Computed values

Compound & Space group & System & Theory & Result & experiment \\
\hline
Mn$_{2}$AlPN$_{4}$ & #82 & - & DFT-r2SCAN & calculated bandgap energy 1.78 eV & - \\
BaIn$_{4}$Se$_{7}$ & #7 & - & G0W0 from r2SCAN & offset of the lowest direct bandgap above the fundamental bandgap in one-shot GW before excitonic corrections 0.00 eV & - \\
In2Se3 & C2 & - & DFT-HSE06 & calculated bandgap energy 1.28 eV & In2Se3 (phase not stated): band gap 1.25 eV (298 K) \\
BiSn$_{4}$PTe$_{4}$ & #160 & (11$\bar{2}$0) surface & DFT-r2SCAN & surface energy σ 0.31 J/m² & - \\